r²SCAN gives a small hole polaron in CuPt2S4 in P2/m, no. 10 (remark: no self-trapped carrier was found) a polaron binding energy of 0.00 eV. r²SCAN predicts that a self-trapped hole in Bi2GeO5 in Cmc21 has a polaron binding energy of 0.38 eV, a level position above the VBM of 1.16 eV and a lattice distortion energy of 0.78 eV. r²SCAN predicts that a small hole polaron in Ba3Sn2 in P43212, no. 96 (remark: no self-trapped carrier was found) has a polaron binding energy of 0.00 eV. r²SCAN gives a small hole polaron in CaGeO3 perovskite in Pnma, no. 62 a polaron binding energy of 0.39 eV, a level position above the VBM of 1.33 eV, a lattice distortion energy of 0.94 eV and a migration barrier of 0.15 eV. r2SCAN+rVV10 gives a self-localized electron in CaSeSrTe in R3m, no. 160 (remark: no self-trapped carrier was found) a polaron binding energy of 0.00 eV. r2SCAN+rVV10 gives a self-trapped hole in LiTlS in P4/nmm (remark: no self-trapped carrier was found) a polaron binding energy of 0.00 eV. r²SCAN predicts that a small hole polaron in Cd2GeP4Sn in I-4, no. 82 (remark: no self-trapped carrier was found) has a polaron binding energy of 0.00 eV. r2SCAN+rVV10 predicts that a self-trapped hole in AgCuZnSnSe4 in I-4 (remark: no self-trapped carrier was found) has a polaron binding energy of 0.00 eV. r2SCAN+rVV10 gives a self-localized electron in Ag2In2STe3 in C2, no. 5 (remark: no self-trapped carrier was found) a polaron binding energy of 0.00 eV. r²SCAN gives a small hole polaron in C2O4Zn in P21/c, no. 14 a polaron binding energy of 0.66 eV, a level position above the VBM of 2.56 eV, a lattice distortion energy of 1.90 eV and a migration barrier of 0.54 eV. r²SCAN gives a small hole polaron in C2CaN2S2 in C2/c, no. 15 a polaron binding energy of 0.23 eV, a level position above the VBM of 0.95 eV and a lattice distortion energy of 0.72 eV. r2SCAN+rVV10 gives a self-localized electron in GaIn7P8 in F-43m, no. 216 (remark: no self-trapped carrier was found) a polaron binding energy of 0.00 eV.